Within DFT (r2SCAN), Re impurity at the bcc-Mo Σ11(113)[1-10] STGB (Mo substitutional site, 2.0 Å off the boundary plane, 1 solute/0.99 nm²) (remark: this method missed its lab check) is found to have a segregation energy from a substitutional site in bulk Mo (negative if bound) of -0.19 eV.